{"compound": "CoNi₃ (10-10) surface", "space_group": "R-3m, rhombohedral", "system": "6.4-Å-thick slab", "method": "r2SCAN", "surface formation energy [J m⁻²]": 2.54}
{"compound": "SrLa₃Au₄", "space_group": "P4/mmm, tetragonal", "method": "BEEF-vdW", "density of states within about 0.4 eV of the Fermi energy [states/eV per atom]": 0.875}